* amorphous Al2O3 with a surface OH density of 7.2 nm⁻², surface O atom (bonded to 2 Al; accepting an H bond from N; 2.4 Å below the adsorbate-free surface's top heavy atom) beside reacted Mo(NtBu)2(NMe2)2 (turned into C12H31MoN4 (with H from the slab, on O)), adsorbate coverage of 0.45 per nm²: r2SCAN+rVV10 (remark: one small patch, and a learned potential made the glass; the surface is metastable, as it has a lower form; other products may be lower) shortest O–Al bond length 1.74 Å, length of the longest oxygen–aluminum bond 1.79 Å, H···A contact length of the accepted hydrogen bond (D = N) 1.82 Å